DFT results

With HSE, we obtain for a complex of Ca substituting for Al and N substituting for O in alpha-aluminum oxide (charge -1, spin 1/2, about C1 symmetry, nucleus: Ca with 5 O at 2.07 to 2.29 Å and 1 N at 2.31 Å, part of the defect, 2.31 Å from the atom with the most spin) (remark: the isotropic part lacks core polarization) a ⁴³Ca Fermi-contact hyperfine constant of -16.7 MHz and an anisotropic ⁴³Ca hyperfine constant b (A∥ = a + 2b) of -4.43 MHz.
Calculations on Ca on Ga's site next to Cd on Ga's site in wurtzite GaN (space group P63mc) (charge -1, spin 1/2, about Cs symmetry, nucleus: Ca with 4 N at 2.21 to 2.25 Å, part of the defect, 2.24 Å from the atom with the most spin) with DD-PBE0 on HSE06 geometries (remark: the isotropic part lacks core polarization) yield a ⁴³Ca Fermi-contact hyperfine constant of -9.99 MHz and an anisotropic ⁴³Ca hyperfine constant b (A∥ = a + 2b) of -5.43 MHz.